DFT results

## a single Cu adatom at a B step (with a triangular microfacet) of Ag(111)
transition-state theory on RPBE with r²SCAN+rVV10's prefactor results
remark: the same calculation in r2SCAN+rVV10 missed its lab check on barriers; the prefactor is assumed, and may be tenfold off; only a scale, as the barrier is under 3 kT
exchange-mediated step-descent rate per path, 250 °C: 1.3e+11 s⁻¹
exchange-mediated step-descent rate per path, 400 °C: 2.5e+11 s⁻¹

## single Sn atom adsorbed at the B step edge (triangular microfacet) of Au(111)
transition-state theory on PBEsol with r²SCAN+rVV10's prefactor results
remark: the same calculation in r2SCAN+rVV10 missed its lab check on barriers; the prefactor is assumed, and may be tenfold off; only a scale, as the barrier is under 3 kT
exchange-mediated step-descent rate per path, 250 °C: 1.2e+11 s⁻¹
exchange-mediated step-descent rate per path, 400 °C: 2.2e+11 s⁻¹

## a single Ir adatom at a B step (with a triangular microfacet), with Al in every second site of its edge, of Ir(111)
transition-state theory on r²SCAN+rVV10 results
remark: this method missed its lab check on barriers; the adatom is metastable, as it's lower once it enters or rearranges the surface; the program warned about an electronic state; the added element's arrangement is assumed; the prefactor is assumed, and may be tenfold off; only a scale, as the barrier is under 3 kT
exchange-mediated step-descent rate per path, 400 °C: 1.2e+11 s⁻¹

## a single Sn adatom at an A step (with a square microfacet) of Ru(0001)
transition-state theory on PBEsol results
remark: the same calculation in r2SCAN+rVV10 missed its lab check on barriers; the prefactor is assumed, and may be tenfold off
exchange-mediated step-descent rate per path, 25 °C: 0.018 s⁻¹
exchange-mediated step-descent rate per path, 100 °C: 11 s⁻¹
exchange-mediated step-descent rate per path, 250 °C: 17000 s⁻¹
exchange-mediated step-descent rate per path, 400 °C: 1e+06 s⁻¹